{"formula": "In4Cu2SbPS4", "sg": "C222", "xc": "N12-SX", "theoretical Eg [eV]": 0.60}
{"formula": "Au3AsTe4", "sg": "I-42m", "case": "+2.25% biaxial strain in the (001) plane, other dimensions held", "xc": "GGA-PBEsol", "lowest optical-branch frequency at the BZ center (negative for an imaginary mode) [1/cm]": 30.73}
{"formula": "ZnInScMg", "sg": "Pmmm", "xc": "r²SCAN", "D(E) averaged from about 0.2 eV below to about 0.2 eV above EF [states/eV per atom]": 0.454, "⟨vF⟩ [10⁵ m/s]": 6.785, "direction-averaged ωp [eV]": 5.580, "orientation-averaged ρλ product [10⁻¹⁶ Ω m²]": 11.91}
{"formula": "ZnPbK2F6", "sg": "Fm-3m", "xc": "r²SCAN", "me* [m_e]": 0.72}
{"formula": "Ti2HfMg3N6", "sg": "C2/m", "xc": "GGA-PBEsol", "theoretical Eg [eV]": 0.49}
{"formula": "Al2LaYSi2", "sg": "P-3m1", "xc": "PET-OMAD-S (machine-learned potential)", "lowest optical-branch frequency at the BZ center (negative for an imaginary mode) [1/cm]": 119.3}
{"formula": "InGa3P2As2", "sg": "R3m", "xc": "mBEEF", "atomic volume [A^3/atom]": 23.0}
{"formula": "Bi2TiZr3As2", "sg": "P3m1", "xc": "PET-OMat-S (machine-learned potential)", "bulk elastic modulus [GPa]": 96}
{"formula": "Sc2HfZnN", "sg": "P4/mmm", "case": "on the lattice of Sc2TiZnN", "xc": "r²SCAN", "D(E) averaged from about 0.2 eV below to about 0.2 eV above EF [states/eV per atom]": 0.346, "direction-averaged ωp [eV]": 3.413, "Drude plasma frequency for light polarized in the basal plane [eV]": 3.168, "ħω_p,c [eV]": 3.858, "orientation-averaged ρλ product [10⁻¹⁶ Ω m²]": 19.37, "ab-plane ρ × λ [10⁻¹⁶ Ω m²]": 22.11}
{"formula": "AlNiPdHf", "sg": "P6_3mc", "xc": "r²SCAN", "D(E) averaged from about 0.2 eV below to about 0.2 eV above EF [states/eV per atom]": 0.551}
{"formula": "Bi3SbS4Br4", "sg": "P1", "case": "+2.4% biaxial strain in the (100) plane", "xc": "r2SCAN+D3(BJ)", "unit cell dimension a [Å]": 6.257, "lattice constant b [Å]": 7.493, "unit cell dimension c [Å]": 8.172, "mass density [g/cm^3]": 5.781, "mean nearest-neighbor separation [Å]": 2.701, "shortest center-to-vertex distance in the Sb coordination polyhedron [Å]": 2.472}
{"formula": "Ca2SiO4", "sg": "P2_1/m", "xc": "MACE-MPA-0 (machine-learned potential)", "ΘD (elastic) [K]": 500.8}
{"formula": "Ru3ZrB", "sg": "Pm-3m", "xc": "HSE03+SOC", "theoretical Eg [eV]": 0.00}
{"formula": "TaZr3C", "sg": "Pm-3m", "xc": "LDA", "D(E) averaged from about 0.2 eV below to about 0.2 eV above EF [states/eV per atom]": 0.964}
{"formula": "Mg4Hg2S3Se3", "sg": "P3m1", "xc": "SOGGA", "ΘD (elastic) [K]": 207.9}
{"formula": "IrSnNaH6", "sg": "P3m1", "xc": "r2SCAN+rVV10", "atomic volume [A^3/atom]": 10.7}